Simulation summary

hafnon (hafnium(IV) silicate), hydrogen-lanthanum pair (H_i–La_Hf), charge +1, spin 1/2, about C1 symmetry, nucleus: Si with 4 O at 1.60 to 1.65 Å, 1.65 Å from the atom with the most spin | HSE06 (remark: the defect's images may have set the spin's place; the isotropic part lacks core polarization) | eigenvalue of A(²⁹Si) closest to zero 22.5 MHz | intermediate-magnitude principal value of the ²⁹Si hyperfine tensor 25.0 MHz | ²⁹Si HF tensor principal value Aii (largest in magnitude) 25.7 MHz
4H-carborundum, fluorine-beryllium pair (F_i–Be_Si), 4H polytype, charge 0, spin 1/2, on the hexagonal site of Si, about Cs symmetry, nucleus: Si with 4 C at 1.85 to 1.91 Å, 1.85 Å from the atom with the most spin, mean of 2 alike | HSE06 (remark: the isotropic part lacks core polarization) | eigenvalue of A(²⁹Si) closest to zero 29.2 MHz | intermediate-magnitude principal value of the ²⁹Si hyperfine tensor 30.0 MHz | ²⁹Si HF tensor principal value Aii (largest in magnitude) 31.2 MHz
ZrSiO4 (space group I41/amd), vacancy of O next to a vacancy of Si, charge -3, spin 1/2, about Cs symmetry, nucleus: Si with 4 O at 1.63 to 1.64 Å, 2.93 Å from the atom with the most spin | HSE06 (remark: the isotropic part lacks core polarization) | eigenvalue of A(²⁹Si) closest to zero -38.8 MHz | intermediate-magnitude principal value of the ²⁹Si hyperfine tensor -39.2 MHz | ²⁹Si HF tensor principal value Aii (largest in magnitude) -40.8 MHz
HfO2 (space group Pca21), Sc on Hf's site next to Si on Hf's site, charge -2, spin 1/2, about C1 symmetry, nucleus: Si with 3 O at 1.68 to 1.70 Å, part of the defect and with the most spin | HSE06 (remark: the electron may be partly the host's own; the isotropic part lacks core polarization) | eigenvalue of A(²⁹Si) closest to zero -1630 MHz | intermediate-magnitude principal value of the ²⁹Si hyperfine tensor -1631 MHz | ²⁹Si HF tensor principal value Aii (largest in magnitude) -1809 MHz
β-trisilicon tetranitride, hafnium-germanium pair (Hf_Si–Ge_Si), charge -1, spin 1/2, about C1 symmetry, nucleus: Si with 4 N at 1.68 to 1.78 Å, 2.89 Å from the atom with the most spin, the lower in isotropic coupling's size of 2 such | HSE06 (remark: this charge is never the stable one; the isotropic part lacks core polarization) | eigenvalue of A(²⁹Si) closest to zero 7.76 MHz | intermediate-magnitude principal value of the ²⁹Si hyperfine tensor 8.13 MHz | ²⁹Si HF tensor principal value Aii (largest in magnitude) -11.5 MHz
quartz-type germanium(IV) oxide, silicon-fluorine pair (Si_Ge–F_O), charge 0, spin 1/2, about C1 symmetry, nucleus: Si with 1 F at 1.60 Å and 3 O at 1.60 to 1.62 Å, part of the defect, 3.58 Å from the atom with the most spin | HSE06 (remark: this charge is never the stable one; the isotropic part lacks core polarization) | eigenvalue of A(²⁹Si) closest to zero -2.45 MHz | intermediate-magnitude principal value of the ²⁹Si hyperfine tensor -2.98 MHz | ²⁹Si HF tensor principal value Aii (largest in magnitude) -3.99 MHz
elemental silicon, sulfur-sulfur pair (S_Si–S_Si), charge +1, spin 1/2, about D3d symmetry, nucleus: Si with 4 Si at 2.35 to 2.36 Å, 3.86 Å from the atom with the most spin, mean of 6 alike | HSE06 (remark: probably depends on the cell's size; sensitive to the k-mesh; the isotropic part lacks core polarization) | eigenvalue of A(²⁹Si) closest to zero -13.3 MHz | intermediate-magnitude principal value of the ²⁹Si hyperfine tensor -13.4 MHz | ²⁹Si HF tensor principal value Aii (largest in magnitude) -14.6 MHz
sinoite (disilicon dinitride oxide), cobalt atom occupying a silicon lattice site (Co_Si), charge -1, spin 2, about C1 symmetry, nucleus: Si with 1 O at 1.59 Å and 3 N at 1.73 to 1.74 Å, 3.16 Å from the atom with the most spin | HSE06 (remark: the isotropic part lacks core polarization) | eigenvalue of A(²⁹Si) closest to zero -4.58 MHz | intermediate-magnitude principal value of the ²⁹Si hyperfine tensor -4.68 MHz | ²⁹Si HF tensor principal value Aii (largest in magnitude) -7.34 MHz
corundum (aluminum(III) oxide), silicon-chlorine pair (Si_Al–Cl_O), charge -1, spin 1/2, about C1 symmetry, nucleus: Si with 3 O at 1.84 to 2.03 Å, part of the defect and with the most spin | HSE06 (remark: the isotropic part lacks core polarization) | eigenvalue of A(²⁹Si) closest to zero -747 MHz | intermediate-magnitude principal value of the ²⁹Si hyperfine tensor -749 MHz | ²⁹Si HF tensor principal value Aii (largest in magnitude) -985 MHz
zinc-blende Si0.5Ge0.5 (space group F-43m, cubic), nickel atom occupying a silicon lattice site (Ni_Si), an ordered alloy, charge -1, spin 1/2, about Cs symmetry, nucleus: Si with 4 Ge at 2.40 to 2.43 Å, 3.71 Å from the atom with the most spin, mean of 2 alike | HSE06 (remark: not the lowest state that a search found; not HSE06's ground state; the isotropic part lacks core polarization) | eigenvalue of A(²⁹Si) closest to zero -15.8 MHz | intermediate-magnitude principal value of the ²⁹Si hyperfine tensor -17.0 MHz | ²⁹Si HF tensor principal value Aii (largest in magnitude) -20.3 MHz
monoclinic ZrO2 (space group P21/c), Hf on Zr's site next to Si on Zr's site, charge -1, spin 1/2, about C1 symmetry, nucleus: Si with 3 O at 1.66 to 1.69 Å, part of the defect and with the most spin | HSE06 (remark: the isotropic part lacks core polarization) | eigenvalue of A(²⁹Si) closest to zero -1578 MHz | intermediate-magnitude principal value of the ²⁹Si hyperfine tensor -1579 MHz | ²⁹Si HF tensor principal value Aii (largest in magnitude) -1760 MHz